DFT (PBEsol) gives the point defect V_N⁰ (site 2 of 2) in orthorhombic Sr₃MnN₃ [Cmcm, orthorhombic] (28-atom cell, from the pure elements) a formation energy of 2.99 eV.
rVV10 predicts that Ti substituting for Nb in 2H-NbSe2 [P63/mmc] (1 in 8) has an electronic density of states near the Fermi level (within about 0.4 eV) of 0.660 states/eV per atom, a spin polarization P close to the Fermi level of -7.46 %, a total spin magnetic moment of the cell of 0.944 μ_B and a highest spin magnetic moment among all atomic sites of 0.345 μ_B.